1. AlInPAs [Pmm2], (001) plane strained biaxially by +2.4%: PET-MAD-S 1.6+D3(BJ) (machine-learned potential) volume per atom 24 Å³ per atom